Compound & Space group & System & Functional & Remark & Result \\
\hline
zinc-blende BN & - & Si-C pair ($\mathrm{Si_{B}}$–$\mathrm{C_{N}}$), minimum-energy configuration at every charge state & DD-r²SCAN & not checked against measurements & charge-state +1 relaxation volume, Fermi level pinned to the valence band edge 8.3 Å³; V$_{rel}$ (q = +1, E$_F$ = CBM) 8.9 Å³; formation energy shift per percent of tensile biaxial (001) strain, q = +1, at E$_F$ = E$_V$ -334 meV/%; dE_f/dε for uniaxial stress ∥ [110] (ε > 0 in tension, q = +1, E$_F$ = E$_{VBM}$, min. over orientations) -194 meV/%; formation energy change per unit tensile strain under [110] uniaxial stress, highest value over orientations, q = +1, E$_F$ at the valence band maximum -143 meV/% \\
wurtzite AlN & No. 186 & H-Sc pair ($\mathrm{H_{i}}$–$\mathrm{Sc_{Al}}$), minimum-energy configuration at every charge state & DD-r²SCAN & not checked against measurements & charge-state +1 relaxation volume, Fermi level pinned to the valence band edge 8.8 Å³; V$_{rel}$ (q = +1, E$_F$ = CBM) 15.9 Å³; formation energy shift per percent of tensile biaxial (001) strain, q = +1, at E$_F$ = E$_V$ -119 meV/%; dE_f/dε for uniaxial stress ∥ [100] (ε > 0 in tension, q = +1, E$_F$ = E$_{VBM}$, min. over orientations) -51 meV/%; formation energy change per unit tensile strain under [100] uniaxial stress, highest value over orientations, q = +1, E$_F$ at the valence band maximum -38 meV/% \\
zinc-blende InP & F-43m & Ga on P's site, in its lowest form at each charge & r2SCAN & - & charge-state -1 relaxation volume, Fermi level pinned to the valence band edge 8.5 Å³; V$_{rel}$ (q = -1, E$_F$ = CBM) -5.2 Å³; formation energy shift per percent of tensile biaxial (001) strain, q = -1, at E$_F$ = E$_V$ -33 meV/%; dE_f/dε for uniaxial stress ∥ [110] (ε > 0 in tension, q = -1, E$_F$ = E$_{VBM}$, min. over orientations) -16 meV/%; formation energy change per unit tensile strain under [110] uniaxial stress, highest value over orientations, q = -1, E$_F$ at the valence band maximum -16 meV/% \\
Ta$_2$N & No. 162 & diffusion of interstitial S, S on the N site with that atom kicked out in the ground state, at the highest saddle point for 3D diffusion, where S has 6 Ta and 1 N neighbors and host N is off-lattice & r2SCAN & rough, from a coarse k-mesh & trace of the relaxation volume tensor 19.5 Å³ \\